Crystal; Symmetry; System; Method; Result
Hf₆NbC₄N₃; R3m, No. 160; +2% biaxial (11-20) strain at constant perpendicular cell length; r²SCAN; "mean nearest-neighbour (NN) spacing 2.284 Å; minimum first-shell distance around Hf 2.222 Å; longest Hf bond length in the first coordination shell 2.410 Å"
PbNbO₃; Pm-3m, No. 221; -3.6% biaxial (001) strain at constant perpendicular cell length; GGA-PBEsol; "mean nearest-neighbour (NN) spacing 2.123 Å; minimum first-shell distance around O 1.947 Å; longest O bond length in the first coordination shell 2.019 Å"